Simulation summary

Crystal, Case, Method, Remark, "Built-in voltage V_bi (top minus bottom electron barrier, D = 0) [V]"
a shorted capacitor of polar (Pca21) Hf0.5Zr0.5O2 (001) between W(110) electrodes, "8 cation planes thick, ordered alloy, bcc W strained to fit the film, abrupt single-domain model, polarization counted from cubic fluorite, with W in place of all the outermost cations and 1 O added for each outermost cation at its top interface", r²SCAN+rVV10, "not checked against measurements; such voltages were far off in lab checks, mostly with the wrong sign", 0.06
SrRuO3/t-BaTiO3 (P4mm)/SrRuO3 (001) junction with RuO2-terminated electrodes at zero bias (short circuit), "17 cation planes thick, ending in BaO, cubic perovskite SrRuO3 strained to fit the film, abrupt single-domain model, with Pb in place of all the outermost cations at its top interface", RPBE on r²SCAN+rVV10 geometries, "not checked against measurements; sensitive to spin; a band edge may be pinned at the Fermi level; a band edge is near the Fermi level in r2SCAN+rVV10, so carriers may spill into the film; such voltages were far off in lab checks, mostly with the wrong sign", -0.06
a shorted capacitor of polar (Pca21) Hf0.5Zr0.5O2 (111) between Ru(0001) electrodes, "6 cation planes thick, ordered alloy, hcp Ru strained to fit the film, abrupt single-domain model, polarization counted from cubic fluorite, with 1/4 O added for each outermost cation at its top interface", r²SCAN+rVV10, "not checked against measurements; such voltages were far off in lab checks, mostly with the wrong sign", -0.01